r2SCAN+rVV10 run on clean Ni(111), reaction MoCl5 → MoCl4* + Cl* (dissociative adsorption), lateral cell area of 0.83 nm² finished: Mo-Cl distance at the transition state (a bond that the reaction breaks) = 3.03 Å, lower bound on the transition state's imaginary frequency = 74 cm-1